Computed values

ordered AlP0.5As0.5 (R3m), +3.6% biaxial (0001) strain at constant perpendicular cell length
functional: GGA-PBEsol
average nearest-neighbor distance: 2.438 Å
shortest Al–neighbor distance in the first coordination shell: 2.398 Å
maximum distance from Al to its first-shell neighbors: 2.498 Å

Cu2Al2SbPCl2 (C2), (100)-plane biaxial strain: +1.6%
functional: GGA-PBE
mean atomic volume: 26.3 Å3/atom

Co2Pt2GeSi3 (Pm)
functional: GGA-PBEsol
calculated E_gap: 0.00 eV

InFeO3 (Cmcm)
functional: PBE+U
magnetization M: 0.00 μB/atom

ordered Mg0.5Cd0.5Te (I-42d)
functional: GGA-PBE
heat of formation: -0.67 eV/atom

ordered Hg0.5Zn0.5S (Cm), (001)-plane biaxial strain: +0.8%
functional: GGA-PBE
average electron effective mass: 0.07 m0

Ba2ZrSnO6 (Fm-3m)
functional: mBJ
remark: doubtful
harmonic mean of the directional hole effective masses: 1.441 m0

GaInAsSb (C2/m), under 4 GPa
functional: GGA-PBEsol
mean atomic volume: 21.3 Å3/atom